Computed values

According to rev-vdW-DF2, Sn₃Se₂S₄ (P-1, No. 2) (remark: doubtful) has an average electron effective mass of 0.34 mₑ.
According to LDA, In₂SnTeO₈ (Cmmm, No. 65) has an average electron effective mass of 0.19 mₑ.
At the r²SCAN level, Si₂GeO₆ (Ima2, No. 46) shows an average electron effective mass of 0.53 mₑ.
At the GGA-PBEsol level, AcCuTeO6 (P312) shows an average electron effective mass of 1.25 mₑ.
According to r²SCAN, ordered Cs₀.₅Rb₀.₅Ag₃Se₂ (Cm, No. 8) has an average electron effective mass of 0.16 mₑ.
According to PBEsol+U, ZnV2O6 (Amm2) has an average electron effective mass of 1.68 mₑ.
At the LDA level, Sr3Nb2O8 (R-3m) shows an average electron effective mass of 0.43 mₑ.
According to r²SCAN+rVV10, BaMnAs₂O₈ (C2/m, No. 12) (remark: not the ground state; doubtful) has an average electron effective mass of 1.54 mₑ.
According to r²SCAN+rVV10, NaLi₂Rh₃S₆ (R-3, No. 148) has an average electron effective mass of 0.60 mₑ.
According to rMS-RPBEl, a 2D sheet of HfSSe (C2/c, No. 15) (2 layers) (remark: doubtful) has an average electron effective mass of 0.41 mₑ.
At the GGA-PBEsol level, Cd3ZnS3Te (Cm) (remark: doubtful: the gap is so narrow that the bands may be inverted) shows an average electron effective mass of 0.09 mₑ.
According to r²SCAN+D3(BJ), HfZr₂S₅Te (P1, No. 1) (remark: doubtful) has an average electron effective mass of 0.62 mₑ.
According to HSE06, MgBe₇C₄ (P-43m, No. 215) has an average electron effective mass of 0.28 mₑ.
According to WC, CaAl2O4 (P21/m) (remark: doubtful) has an average electron effective mass of 1.38 mₑ.
According to GGA-PBEsol, ordered CaZn₀.₅Cd₀.₅As (P2/m, No. 10) has an average electron effective mass of 0.30 mₑ.
According to HSE06+D3(BJ), a 2D sheet of WMo₂S₃Te₃ (Cm, No. 8) (1 layer) has an average electron effective mass of 0.53 mₑ.